First-principles data

| Compound | Symmetry | Method | Result |
|---|---|---|---|
| AgInF₄ | #14 | DFT-r2SCAN | u_rms(F) along a at 298 K 0.159 Å; b-axis RMS displacement of F at 298 K 0.155 Å; root-mean-square displacement of fluorine along the c axis at 298 K 0.152 Å |
| BaMg(SO₄)₂ | #148 | DFT-r2SCAN | root-mean-square displacement of barium along the c axis at 298 K 0.112 Å; r.m.s. amplitude of thermal vibration of Ba transverse to the c-axis at T = 298 K 0.090 Å; root-mean-square displacement of magnesium along the c axis at 298 K 0.090 Å; r.m.s. amplitude of thermal vibration of Mg transverse to the c-axis at T = 298 K 0.083 Å; root-mean-square displacement of sulfur along the c axis at 298 K 0.084 Å; r.m.s. amplitude of thermal vibration of S transverse to the c-axis at T = 298 K 0.073 Å |
| Ag₄SiO₄ | #86 | DFT-r2SCAN | root-mean-square displacement of silver along the c axis at 298 K 0.144 Å; r.m.s. amplitude of thermal vibration of Ag transverse to the c-axis at T = 298 K 0.137 Å; root-mean-square displacement of silicon along the c axis at 298 K 0.108 Å; r.m.s. amplitude of thermal vibration of Si transverse to the c-axis at T = 298 K 0.102 Å; root-mean-square displacement of oxygen along the c axis at 298 K 0.126 Å; r.m.s. amplitude of thermal vibration of O transverse to the c-axis at T = 298 K 0.122 Å |
| Mn₂ScInO₆ | #146 | r²SCAN+U | root-mean-square displacement of oxygen along the c axis at 298 K 0.079 Å; r.m.s. amplitude of thermal vibration of O transverse to the c-axis at T = 298 K 0.073 Å |